(10-14) NaNbN2 surface (R-3m) / r2SCAN / ionisation energy: 4.15 eV
SnSe2 (P2/m), (100) surface / r2SCAN+rVV10 / surface energy σ: 0.24 J m-2
(0001) Ba2Pt3Ge3 surface (P63/mcm) / r2SCAN+rVV10 (remark: may be polar) / surface energy σ: 0.86 J m-2
Hf4Ti11WO32 (P1), no spin / HSE06 / calculated band gap Eg: 1.57 eV
VSiO(PO4)2 (P4/ncc) / r2SCAN+U (remark: the magnetic order is undecided) / maximum local magnetic moment: 0.73 μ_B / μ_0M_s: 0.00 T / magnetic energy difference ΔE = E_other − EFM (lowest-energy other order): 0.0 meV per magnetic atom
La3YS6 (C2/m) / r2SCAN / magnetic moment: 0.00 μB/atom
BaMg2P2 (Pnma) / HSE06 / calculated smallest direct band-gap energy Eg,dir: 1.88 eV / theoretical density: 3.40 g/cm^3
(12-32) Ti2FeAl3 surface (R-3m) / r2SCAN / work function φ: 4.11 eV
Ba2Pd3PtTl2In2 (Pm) / r2SCAN / volume per atom: 25.3 Å³ per atom
(001) Zr6CuAu2 surface (Fmmm) / PBEsol / surface energy σ: 1.69 J m-2
Zr2VAl3 (R-3m) / r2SCAN / modulus of rigidity: 94 GPa / elastic modulus (E): 223 GPa
Mn4Ni7Si6 (Im-3m) / r2SCAN / maximum local magnetic moment: 3.79 μ_B / μ_0M_s: 0.00 T / abs(P(EF)): 0.00 % / magnetic energy difference ΔE = E_other − EFM (lowest-energy other order): -50 meV per magnetic atom
PbBi15Mg8Te32 (Cm) / r2SCAN+rVV10 / calculated band gap Eg: 0.00 eV
Zr4AlN2 (Cmcm) / r2SCAN / modulus of rigidity: 100 GPa / elastic modulus (E): 250 GPa
(001) Bi2MgO4 surface (P21/c) / r2SCAN+rVV10 / ionisation energy: 4.88 eV
Mn2FeRh2Pd2Pb (Pmmn) / r2SCAN / magnetic moment: 0.00 μB/atom